With HSE06, we obtain for HgZnSSe [P222₁, No. 17] an E_form of -0.6 eV per atom.
Calculations on the (001) surface of YPdGa [Pnma, No. 62] (7.5 Å slab) with HSE06 yield a calculated energy band gap of 0.0 eV.